DFT results

Formula, Symmetry, Functional, Anisotropy constant K [MJ/m³], MCA energy [meV per magnetic atom]
Fe2MnGa, "P4/mmm, tetragonal", r2SCAN + SOC, -0.71, -0.075
V2MoMnB4, "Pmm2, orthorhombic", r2SCAN + SOC, 0.075, 0.035